monoclinic ordered Mg0.5Cd0.25Zn0.25O (#6) ((001) biaxial strain, ε = +0.8%) was studied in HSE06@PBE, where its theoretical direct gap Eg,dir equals 2.664 eV. Within HSE06@PBE, monoclinic ordered In2S2.5Se0.5 (#5) (at 2 GPa) (remark: doubtful: the step to a band edge, which was taken from another method's bands, may not hold here) is found to have a theoretical direct gap Eg,dir of 1.101 eV. cubic Na3As (#225) was studied in GW (G0W0@PBE), where its theoretical direct gap Eg,dir equals 0.673 eV. Within PBE0@PBE, tetragonal C5SiN8 (#82) is found to have a theoretical direct gap Eg,dir of 2.948 eV. Within PBE0@PBE, monoclinic AlBP2 (#6) (ε_[001] = -0.5%, uniaxial) is found to have a theoretical direct gap Eg,dir of 2.064 eV. Within HSE03, trigonal ordered Mg0.5Zn0.5Te (#156) ((0001) biaxial strain, ε = -1.6%) is found to have a theoretical direct gap Eg,dir of 2.110 eV. tetragonal NaMn2InTe4 (#121) was studied in GGA-PBE, where its theoretical direct gap Eg,dir equals 1.442 eV. Within HSE06@PBE, GeSi3 (Cm) (-2% biaxial strain in the (001) plane) is found to have a theoretical direct gap Eg,dir of 1.096 eV. An ultrathin sheet of ordered WS0.5Se1.5 (in-plane uniaxial ε = +0.8%, ⊥ shortest lattice translation) was studied in r²SCAN, where its theoretical direct gap Eg,dir equals 1.654 eV. Within HSE06@PBE, orthorhombic ordered Sn0.75Ge0.25O2 (#65) (ε_[001] = -3%, uniaxial) is found to have a theoretical direct gap Eg,dir of 2.575 eV. Within HSE06@PBE, cubic perovskite CsCaF3 (#221) ((001)-plane biaxial strain: +3%, cell clamped out of plane) is found to have a theoretical direct gap Eg,dir of 8.676 eV. Within HSE, cubic KBaZrNbO6 (#216) is found to have a theoretical direct gap Eg,dir of 3.684 eV. trigonal TiSnS4 (#164) was studied in PBE+rVV10L, where its theoretical direct gap Eg,dir equals 0.538 eV. An ultrathin sheet of SnO was studied in HSE06@PBE, where its theoretical direct gap Eg,dir equals 3.602 eV. Within GGA-PBE, orthorhombic HfSi3O8 (#65) is found to have a theoretical direct gap Eg,dir of 3.351 eV. monoclinic GeC5Si2 (#8) (ε_[100] = -2%, uniaxial) was studied in HSE06@PBE, where its theoretical direct gap Eg,dir equals 2.769 eV. Within GW (G0W0@PBE), rock-salt PbTe (#225) ((111) biaxial strain, ε = +2.4%) is found to have a theoretical direct gap Eg,dir of 0.865 eV. Experiment gives unstrained PbTe (rocksalt, Fm-3m) a smallest direct gap of 0.32 eV (300 K, direct). Within PBEsol0, rhombohedral Li2BiNbO6 (#146) is found to have a theoretical direct gap Eg,dir of 3.571 eV. Within GW (G0W0@PBE), hexagonal MoSSe (#187) is found to have a theoretical direct gap Eg,dir of 1.394 eV. Y2O3 (R-3c) (on the lattice of In2O3) was studied in GGA-PBE, where its theoretical direct gap Eg,dir equals 5.081 eV. Experiment gives unstrained Y2O3 (cubic, Ia-3) a band gap of 5.6 eV. Within r²SCAN+D4, tetragonal CdO (#136) is found to have a theoretical direct gap Eg,dir of 0.170 eV. As measured, CdO (Fm-3m) has a smallest direct gap of 2.26 eV (polycrystal, optical, degenerate n-type, annealed at 900 C, Burstein-shifted, photocurrent spectroscopy). trigonal Al3As2Bi (#156) was studied in PBEsol0, where its theoretical direct gap Eg,dir equals 1.004 eV. Pb2ZrHfO6 (P4/mmm) (on the lattice of Pb2ZrTiO6) was studied in GGA-PBE, where its theoretical direct gap Eg,dir equals 2.436 eV. Within PBE+D3, trigonal ordered In0.25Ga0.125Al0.625N (#156) ((0001) biaxial strain, ε = +0.8%) is found to have a theoretical direct gap Eg,dir of 1.061 eV.